First-principles data

DD-RSH-CAM predicts that Nb at the Mg position (NbMg) in magnesium aluminum oxide spinel has a highest stable charge state of 3 e. HSE06 predicts that the Pd interstitial (Pd_i) in cubic lanthana [Ia-3] (remark: a further charge may be stable; a lower state may be missing; this method missed its lab check) has a highest stable charge state of 4 e. HSE06 predicts that Ir at the Ti position (IrTi) in tetragonal BTO [P4mm] (remark: the perfect host is probably unstable at 0 K; a charge may not be stable) has a highest stable charge state of 3 e. HSE06 gives free-standing single layer of 1T-PtSe2 with one adsorbed chromium atom a most positive stable charge state of 1 e and a lowest thermodynamically stable charge state of -1 e. r2SCAN+rVV10 with HSE06 band edges gives Ru at the Al position (RuAl) in tetragonal Al2SbAs [P-4m2] (ordered alloy) a highest stable charge state of 1 e and a lowest stable defect charge state of -1 e. DD-RSH-CAM predicts that the Co interstitial (Co_i) in cubic yttria (remark: a lower state may be missing; the carriers may be the host's own; a charge may not be stable; a further charge may be stable; this method missed its lab check) has a highest stable charge state of 5 e and a lowest stable defect charge state of -3 e. DD-RSH-CAM predicts that Si at the Se position (SiSe) in rhombohedral bismuth(III) selenide [R-3m] (Wyckoff position 6c, coordinated by 3 Bi at an average distance of 2.85 Å) (remark: a further charge may be stable; this method missed its lab check) has a highest stable charge state of 4 e and a lowest stable defect charge state of 0.00 e. r2SCAN+rVV10 with HSE06 band edges predicts that Mg at the Sb position (MgSb) in stibnite (antimony sulfide) (Wyckoff position 4c, coordinated by 6 S at an average distance of 2.84 Å) (remark: this method missed its lab check) has a highest stable charge state of 1 e and a lowest stable defect charge state of -1 e.